r²SCAN predicts that InAlPBi in P-4m2 has a bulk modulus B0 of 55 GPa.
MACE-MPA-0 (machine-learned potential) predicts that ScZrAg4Ga2 in P-6m2 has a bulk modulus B0 of 99 GPa.
r²SCAN gives bismuth oxytelluride in Fmmm a bulk modulus B0 of 80 GPa.
PET-OMat-S (machine-learned potential) gives ordered Mg0.5Cd0.5AgScTe3 in P1 a bulk modulus B0 of 36 GPa.
PET-OMat-S (machine-learned potential) predicts that Pb3Ge2Sn in P3m1 has a bulk modulus B0 of 30 GPa.
HSE gives AgZnIn in F-43m a bulk modulus B0 of 58 GPa.
PET-OMat-S (machine-learned potential) gives Li3CuCl4 in I-42m a bulk modulus B0 of 29 GPa.
GGA-PBEsol gives BaAg2P4 in Fddd a bulk modulus B0 of 44 GPa.
SevenNet-l3i5 (machine-learned potential) predicts that ZrCoGe2Si2 in R3m has a bulk modulus B0 of 126 GPa.
GGA-PBEsol gives Pb2CaSbBr2Cl in P4/mmm a bulk modulus B0 of 35 GPa.
PET-MAD-S 1.6 (machine-learned potential) predicts that Li5CuO2Te in P4/mmm has a bulk modulus B0 of 46 GPa.
GGA-PBEsol gives PdBi2 in Pa-3 a bulk modulus B0 of 85 GPa.
GGA-PBEsol gives AgIn2S3I in Cm a bulk modulus B0 of 31 GPa.
MACE-MPA-0 (machine-learned potential) gives Zn4SbPN6 in Cm a bulk modulus B0 of 140 GPa.
PET-OMAD-S (machine-learned potential) predicts that TaNbN in P4/nmm has a bulk modulus B0 of 231 GPa.
GGA-PBEsol gives MgZr2Sn in I4/mmm a bulk modulus B0 of 95 GPa.